With SCAN, we obtain for antiperovskite Sr3NSb a volume of 27.9 Å³ per atom. With DFT (LDA), we obtain for the (101) surface of VAu3 in P4/nmm (9.1 Å film) a work function of 5.19 eV. With DFT (r2SCAN), we obtain for a substitutional Sb impurity at the Se site in MgPb2S2Se in I4/mmm (1 of 5 replaced) a lattice constant a of 4.153 Å, a lattice constant c of 17.45 Å, a mean distance from the doped site to its 6 nearest neighbours of 2.975 Å and a change in volume per atom of 0.632 %. Calculations on Sc3Ag2RhGe3 in Amm2 with DFT-PBEsol yield an elastic Debye temperature of 364.4 K. Calculations on the (10-10) SrIrZn2 surface in P63/mmc (11.2 Å thin film) with MGGAC yield a density of states within about 0.2 eV of the Fermi level of 0.391 states/eV per atom. With hybrid DFT (HSE06), we obtain for Os2Sb2TeS in P-1 a volume of 20.2 Å³ per atom. With r2SCAN+SOC, we obtain for the (0 0 1) Ti2W2C3 surface in C2/m (10.3 Å thin film) (remark: doubtful: it includes the strain energy of another functional's geometry) a surface energy of 2.74 J/m². With DFT (r2SCAN), we obtain for a substitutional Ge impurity at the Al site (site 3 of 7) in Al7As2Sb5 in R3m (1 of 21 replaced) (remark: doubtful) a net spin moment of the cell of 0.333 μB and a largest spin moment on one atom of 0.044 μB. Calculations on a neutral vacant Se site (site 1 of 5) in Zr2Sn3S5Se5 in P3m1 (relative to the pure elements, supercell of 45 atoms) with PET-MAD-S 1.6+D3(BJ) (machine-learned potential) yield a formation energy of 1.54 eV. With DFT-PBEsol, we obtain for neutral P on the Pd site (10-fold site) in Y2Pd6P3 in P31m (33-atom host supercell) a density of states within about 0.4 eV of the Fermi level of 0.416 states/eV per atom. With hybrid DFT (HSE06), we obtain for a neutral O vacancy in H6Cu3ZnO6Cl2 in P-3m1 (36-atom cell, from the pure elements) (remark: doubtful: it includes the strain energy of another functional's geometry) a formation energy of 4.09 eV. Calculations on the (1 1 0) Sc4RhGa3 surface in P4/mmm (11.6 Å thin film) with DFT-PBEsol (remark: doubtful) yield a density of states within about 0.2 eV of the Fermi level of 0.675 states/eV per atom.